Simulation summary

Ti₅O₇ (C2/m, monoclinic) was studied in r2SCAN, where its mean atomic volume equals 10.1 Å3/atom.

Within r2SCAN, VNbLaBaO₆ (Pc, monoclinic) is found to have a magnetic moment of 0.00 μB per atom.

Within r2SCAN, Li₃Na₂Si₂H₁₃ (P1̄, triclinic) is found to have a computed smallest direct gap of 3.58 eV.

Within PBE, TcSrO₄ (I4₁/a, tetragonal) is found to have a mean atomic volume of 15.2 Å3/atom.